DFT results

Formula & Case & Theory & Remark & Result \\
\hline
aqueous oxidation of the Ge-H bond of GeH(GeH3)2-H (a cluster model of germanium) by peracetic acid with HF & 3 more explicit waters, c(etchant) = 1 mol/L, etchant preassembled, oxidation in one step & ωB97M-V/C-PCM//B3LYP-D4 & this method missed its lab check; probably too high, as this functional overestimates saddles with a long O-O bond & Gibbs energy at 25 °C of the activated complex (forming Ge···O and H···O, breaking Ge···H and O···O) minus that of the isolated reactants 145.6 kJ/mol \\
reaction cyclo[CH(SiH)CHCHCHCH]* → cyclo[CH(Si)CHCHCHCH]* + H* on Si-terminated TiSi(210) (axes b < c < a) & - & r2SCAN+rVV10//rev-vdW-DF2 & the same calculation in rev-vdW-DF2 missed its lab check & transition-state energy relative to the adsorbed reactant 0.63 eV \\
OSG (SiCOH) with two methyl groups per three Si atoms (modeled as Si27C18O45H54) & one CO molecule, in the limiting constriction of one cell, whose centre lies 1.86 Å from the nearest atom of the undistorted network, shortest contact 2.24 Å for O···H & transition-state theory on r2SCAN+rVV10 & not checked against measurements; the glass is a bond-switching model; uncertain by an order of magnitude or more; a real film may be far more permeable & log₁₀[P/(mol m⁻¹ s⁻¹ Pa⁻¹)] (that cell, dilute gas, 25 °C) -24.0; log₁₀[P/(mol m⁻¹ s⁻¹ Pa⁻¹)] (that cell, dilute gas, 200 °C) -20.7; log₁₀[P/(mol m⁻¹ s⁻¹ Pa⁻¹)] (that cell, dilute gas, 400 °C) -19.0 \\
one In atom filling a single Al vacancy 4.1 Å beneath the Al/Co-terminated (110) facet of CoAl & - & BEEF-vdW on rescaled rev-vdW-DF2 geometries & the same calculation in rev-vdW-DF2 missed its lab check on pure metals & substitution energy E_sub with InH3 gas minus 3/2 H2 as the In reservoir and solid Al as the Al reservoir 0.26 eV \\